Computed values

beta-Bi5O7I by r2SCAN with spin–orbit coupling -> valence-band spin splitting 0.00 meV, spin-splitting coefficient αVB 0.00 eV Å, conduction-band spin splitting Δc 0.00 meV, CB spin-splitting coefficient α 0.00 eV Å
Ca2ICl3 (C2/m, #12) by r2SCAN with spin–orbit coupling -> valence-band spin splitting 0.00 meV, spin-splitting coefficient αVB 0.00 eV Å, conduction-band spin splitting Δc 0.00 meV, CB spin-splitting coefficient α 0.00 eV Å
CsKZnSn (P21/m, #11) by r2SCAN with spin–orbit coupling -> valence-band spin splitting 0.00 meV, spin-splitting coefficient αVB 0.00 eV Å, conduction-band spin splitting Δc 0.00 meV, CB spin-splitting coefficient α 0.00 eV Å
KLiHg2Br6 (R-3, #148) by r2SCAN with spin–orbit coupling -> valence-band spin splitting 0.00 meV, spin-splitting coefficient αVB 0.00 eV Å, conduction-band spin splitting Δc 0.00 meV, CB spin-splitting coefficient α 0.00 eV Å
SrCd2ZnF8 (P-1, #2) by r2SCAN with spin–orbit coupling -> valence-band spin splitting 0.00 meV, spin-splitting coefficient αVB 0.00 eV Å, conduction-band spin splitting Δc 0.00 meV, CB spin-splitting coefficient α 0.00 eV Å
Hf2ZrS6 (C2/m) by r2SCAN with spin–orbit coupling -> valence-band spin splitting 0.00 meV, spin-splitting coefficient αVB 0.00 eV Å, conduction-band spin splitting Δc 0.00 meV, CB spin-splitting coefficient α 0.00 eV Å
ScMgRhSn (F-43m, #216) by r2SCAN with spin–orbit coupling -> valence-band spin splitting 3 meV, conduction-band spin splitting Δc 2 meV
AgC3N2H6S (P-1) by r2SCAN with spin–orbit coupling -> valence-band spin splitting 0.00 meV, spin-splitting coefficient αVB 0.00 eV Å, conduction-band spin splitting Δc 0.00 meV, CB spin-splitting coefficient α 0.00 eV Å